Calculated properties

InAsSe (space group Pnma) | r2SCAN+rVV10 | net spin moment 0.0 μB per atom
K2Zn6O7 (space group No. 58), (010) facet | DFT-r2SCAN | E_surf 0.8 J m⁻²
Co9Si4B2 (space group No. 121), (321) facet | DFT-r2SCAN | E_surf 2.5 J m⁻²
Ca7Ge3N2 (space group Cmmm) | DFT-r2SCAN | average volume per atom 22 A^3/atom
Cu2Al2TeSe3 (space group No. 5) | Boltzmann equation in r2SCAN | off-diagonal share of the lattice thermal conductivity at room temperature from r2SCAN Boltzmann transport 1.62 % | anisotropy factor κ_lat(max)/κ_lat(min) at room temperature from the BTE with the r2SCAN meta-GGA 1.12 | r2SCAN BTE phonon thermal conductivity κph in the direction of poorest heat conduction at room temperature 5.44 W/mK | average frequency-normalised phonon linewidth at room temperature (Boltzmann transport, r2SCAN) 1.80 % | directionally averaged lattice contribution to the thermal conductivity at room temperature (DFT, r2SCAN) 5.75 W/mK
YGaTeO6 (space group No. 163) | Boltzmann equation in r2SCAN | off-diagonal share of the lattice thermal conductivity at room temperature from r2SCAN Boltzmann transport 3.71 % | anisotropy factor κ_lat(max)/κ_lat(min) at room temperature from the BTE with the r2SCAN meta-GGA 1.27 | r2SCAN BTE phonon thermal conductivity κph in the direction of poorest heat conduction at room temperature 9.14 W/mK | mean phonon Γ/ω (r2SCAN, 300 K) 1.2 % | directionally averaged lattice contribution to the thermal conductivity at room temperature (DFT, r2SCAN) 10.79 W/mK
Na4PbSi2Se6 (space group No. 5) | at 0 K, r2SCAN+rVV10 | maximum clamped Pockels coefficient r^S 4.25 pm/V | constant-strain EO figure of merit n³r in the most favorable direction 60.2 pm/V | maximum ratio of clamped n³r to the dielectric constant in the field direction 4.63 pm/V
LiSc2O3 (space group Immm) | anisotropic Eliashberg theory in r2SCAN | anisotropic Migdal–Eliashberg critical temperature Tc calculated with r²SCAN 1.9 K
BaSI (space group No. 71) | G₀W₀@r2SCAN | G0W0 onset of fast impact ionisation for electrons 9 eV | calculated G0W0 band gap used for the impact ionization rates 4.29 eV | onset energy of fast impact ionization for holes (G0W0) 9.9 eV | electron lifetime τ(Ec + 15 eV) from G_0W_0 0.83 fs
Cu3POSe3 (space group No. 8) | DFT-HSE06 | formation energy per atom -0.5 eV atom⁻¹
CaCu5-type YCu5 (space group No. 191) | r2SCAN+rVV10 | net spin moment 0.0 μB per atom
HfNb2C2 (space group No. 71) | DFT-r2SCAN | shear modulus G 138 GPa | Young's modulus 341 GPa
Er2Cu9Ti12O36 (space group P-3) | r2SCAN+U | Λ50 (r2SCAN+U phonon BTE, 300 K) 2.4 nm | four-phonon scattering fraction for heat-carrying modes at room temperature from the Boltzmann transport equation with r2SCAN+U 13.4 %
BaAu3Cd2 (space group No. 62), (001) facet | DFT-r2SCAN | E_surf 0.7 J m⁻²
SrPa2O6 (space group P-3m1) | rev-vdW-DF2 | average volume per atom 14 A^3/atom
Ca4GeN4 (space group No. 15) | DFT-r2SCAN | calculated energy band gap 2.4 eV
Ni2V2O7 (space group P21/c) | r2SCAN+U with the gap of HSE06, with independent particles | extinction coefficient k of the film at 248 nm 0.90 | index of refraction of the film at 248 nm 2.84
alpha-barium dichromate, (111) facet, spin-unpolarized | r2SCAN+U | E_surf 0.3 J m⁻²
CuGePS (space group R3m) | HSE06+D3 | calculated minimum direct energy gap 0.90 eV | calculated Eg^SOC 0.66 eV | density 4.55 g/cm^3 | energy relative to competing phases -14 meV atom⁻¹
Ca2Pd3O8 (space group No. 12) | DFT-HSE06 | calculated energy band gap 2.9 eV
YPt2Al2 (space group No. 129) | DFT-r2SCAN | net spin moment 0.0 μB per atom
CaHgO2 (space group No. 166), (01-12) facet | r2SCAN+rVV10 | E_surf 0.6 J m⁻²
Sc3ZnO (space group No. 221), (211) facet | DFT-r2SCAN | E_surf 1.6 J m⁻²
MgPt3Ga3 (space group R-3), (11-20) surface | DFT-r2SCAN | work function Φ 4.1 eV